Simulation summary

the sublimation 1/2 Cu2(C9H18N2)2(OtBu)2(s) → CuC13H27N2O(g) (C9H18N2 has SMILES CC(C)N1[C-]=[N+](C(C)C)CC1), molecular crystal, space group P21/c, 2 formula units per primitive cell; PBE0-D4//rev-vdW-DF2 (remark: the same calculation in rev-vdW-DF2 missed its lab check on differences between like compounds); ΔE_sub (static, no vibrations) 128.7 kJ mol⁻¹; subl. enthalpy (298 K, ΔE_static − 2RT approximation) 123.7 kJ mol⁻¹
substrate-free HfO2 film 6 cation layers thick, cut parallel to the (100) plane of the antipolar Pbca crystal, indexed on a 10.0 × 5.2 × 5.0 Å cell, with 4 H2O taken up on each face per 26 Å² cell; r2SCAN+rVV10 (remark: not checked against measurements); cation interlayer relaxation Δd_1,2 vs. bulk (counted from the surface inward, top and bottom averaged) -0.2 %; cation interlayer relaxation Δd_2,3 vs. bulk (counted from the surface inward, top and bottom averaged) 0.0 %; cation interlayer relaxation Δd_3,4 vs. bulk (counted from the surface inward, top and bottom averaged) 0.1 %